Cu2CdGeTe3Se [Cm, no. 8] was studied in HSE06 + SOC, where its number density of carriers of each sign without doping at room temperature equals 1.9e+14 cm^-3, its number density of carriers of each sign without doping at 600 K equals 1e+17 cm^-3 and its number density of carriers of each sign without doping at 900 K equals 1.2e+18 cm^-3.